DFT results

Task: estimate the HSE06 on r2SCAN geometries result for an In atom (bonded to 6 O; 3.53 Å from the defect) at an O vacancy holding one H (charge -1; as H on metal; the missing O was bonded to 1 In, 1 Ga and 1 Zn; nearest metals In at 1.8 Å, Zn at 1.9 Å, Ga at 2.1 Å, In at 2.7 Å and In at 3.5 Å) in amorphous InGaZnO4 (remark: such values missed their lab check, which had only other elements; a learned potential made the glass; it may ionize in a larger cell; metals trap two of the electrons, and in HSE06 such forms are almost never as stable as charge +1).
Answer: quadrupole coupling constant C_Q of ¹¹⁵In 118 MHz